DFT results

Task: estimate the PBEsol ΔSCF on r2SCAN+rVV10 geometries result for a C atom (in C2H6NZr; bonded to 3 H and N; one of 2 alike) of the adsorbed product of the step O-H* + (O)2Zr(NMe2)2* → (O)3Zr(NMe2)* + HNMe2 (earlier: Zr(NMe2)4 binds at O-H and loses NMe2 as HNMe2, then the grafted group loses NMe2 as HNMe2 to another O-H) on hydroxylated m-ZrO$_2$($\bar{1}$11) at a bridging OH coverage of 4.5 nm⁻² (adsorption density 0.75 nm⁻²) (remark: its lab check passed, but had no case like this; the product may have lower forms).
Answer: C 1s BE (vs. E$_{vac}$ of the adsorbate-free surface, one-point calibration to experiment) 290.02 eV

Q: What does rev-vdW-DF2 give for NH2NH adsorbed on Ir(111) precovered with 3.1 acac per nm² (1.61 nm² cell, acac: acetylacetonate) (remark: the layer rearranges into a higher form than its reference, and a lower one may exist; the layer has a lower arrangement that the search missed; the search may have missed a lower arrangement of the layer)?
A: The d$_{min}$(N–Ir), adsorbate N to surface Ir is 2.10 Å, the max. N-H bond length (adsorbate) is 1.04 Å and the intra-adsorbate N–N bond length is 1.45 Å.

Q: What does rev-vdW-DF2 give for the reaction Ni(dmap)2* → Ni(dmap)* + dmap* on Ni/Si-terminated NiSi(111) (dmap: 1-dimethylamino-2-propoxide) (remark: this method missed its lab check)?
A: The activation energy from the adsorbed reactant is 0.27 eV and the apparent activation energy relative to the gas-phase reactant is -4.44 eV.

Task: estimate the harmonic transition-state theory on RPBE//rev-vdW-DF2 result for the reaction CH3C(CH2)CH2* → tmm* + H* on Al-terminated Ni2Al3(10-11) (tmm: trimethylenemethane).
Answer: log10 of the forward rate constant in s⁻¹ at 200 °C 4.6, log10 of the forward rate constant in s⁻¹ at 300 °C 6.1, log10 of the forward rate constant in s⁻¹ at 400 °C 7.2 and 300 °C reverse rate constant per site at unit coverages, log10(k/s⁻¹) 1.4

Task: estimate the r²SCAN result for (010) cleavage of Mo$_2$C [#60] (ζ-Fe$_2$N type, a < c < b, cleavage through a 1.54 Å interlayer gap, mixed Mo–C layer on top of both surfaces) (remark: r2SCAN probably overstates the clean faces' magnetism).
Answer: cohesive stress at a rigid separation of 1.4 Å 27.7 GPa, cohesive stress at a rigid separation of 1.9 Å 14.3 GPa, cohesive stress at a rigid separation of 2.6 Å 5.83 GPa and cohesive stress at a rigid separation of 3.6 Å 1.59 GPa

Q: What does rev-vdW-DF2//r2SCAN+rVV10 give for the etch step F(g) → F (on the site's own Sn), with none of the surface's bonds parted (the first reaction of F• near the Sn-Si back bond of (*Si)2SnF2; once the site has reacted with 1 F2; Sn in place of the reacting Si atom) on Si(100)-(2×1) passivated with one F per dimer atom (two per dimer) (A = 1.18 nm² per surface cell) (remark: not checked against measurements; its electronic state is in doubt)?
A: The energy of reaction, separated reactants to product is -3.52 eV.

Q: What does LDA give for the polar Pca2₁ phase of HfO$_2$ with 6.25 cat.% Gd and compensating vacancies on 1.56% of O sites (ε = +1% (biaxial), (001) film, Hf$_{30}$Gd$_2$O$_{63}$ SQS supercell, uniform P reversal along the tetragonal-mediated path) (remark: not checked against measurements; the tetragonal structure is no minimum here, so the path may pass by others)?
A: The barrier height for polarization switching is 68.0 meV per formula unit, the energy of the switched state referenced to the as-built state, dopants staying on the same sites is 20.1 meV per formula unit and the spontaneous polarization P$_s$ (half the switched charge along c) is 49.0 μC/cm2.

Q: What does rev-vdW-DF2 give for an ordered monolayer of the amine C8H19N (R-NH2 → RNH2*, R = octyl) on bare Al(111) (4.84 molecules per nm², 1 per cell) (remark: this kind of calculation missed its lab check)?
A: The height of the monolayer's topmost atom above that of the uncoated surface, excluding hydrogen atoms is 11.1 Å.